First-principles data

transition-state theory on optB88-vdW//r²SCAN+rVV10 run on bare C54-TiSi2(001), reaction [C4H9S]* + MoO2Cl2 → Cl* + [C4H9S]MoO2Cl at a full inhibitor layer of butanethiol (bound by BuSH → C4H9S* + H*; 5.1 per nm²), 1.57 nm² cell, gas at 10 Pa (remark: not checked against measurements; from a constrained structure, not a true saddle; the slab has a lower form; the true top may be higher; with estimated vibrations) finished: log10(r_net / s⁻¹) per site at 250 °C, competing reactions neglected = -5.8, log10(r_net / s⁻¹) per site at 400 °C, competing reactions neglected = -5.0, log10(r_net / s⁻¹) per site at 550 °C, competing reactions neglected = -4.4
transition-state theory on r²SCAN+rVV10 run on methyl-terminated amorphous SiO2 with residual OH (2.8 Si-CH3 and 1.4 OH per nm²), a model of SiOCH, reaction O-[C3H9Si]* + RuCpEt(CO)2 → O-Ru(C5H5)(CO)2* + [C3H9Si]Et (RuCpEt(CO)2 = dicarbonyl(cyclopentadienyl)(ethyl)ruthenium) at a full inhibitor layer of (dimethylamino)trimethylsilane (bound by SiMe3(NMe2) + H* → SiC3H9* + C2H7N; 0.7 per nm²), 1.45 nm² cell, gas at 10 Pa (remark: not checked against measurements; a higher saddle may lie on the way; a spectator ligand has slipped on or left its metal; one patch of a glass that a learned potential made; the slab may have a lower form; with estimated vibrations) finished: log10(r_net / s⁻¹) per site at 150 °C, competing reactions neglected = -37.8, log10(r_net / s⁻¹) per site at 250 °C, competing reactions neglected = -30.9, log10(r_net / s⁻¹) per site at 350 °C, competing reactions neglected = -26.2